Calculated properties

- Sc4CoCu in P4/mmm: DFT-r2SCAN volume 20 A^3/atom
- Ca2Mg3Zn in R-3m: DFT-r2SCAN volume 26 A^3/atom
- Sc2Mn4Ni3C3 in C2/c: DFT-r2SCAN volume 11 A^3/atom
- K2CdMnBr6 in P2_1/c: r2SCAN+U+rVV10 volume 29 A^3/atom